DFT results

Q: What does PET-OMat-S (machine-learned potential) give for $\mathrm{Ca_{Sr}}$ in In$_{4}$PdSr (space group P2$_{1}$/m, monoclinic) (1 out of 4)?
A: The substitution energy is 0.2 eV.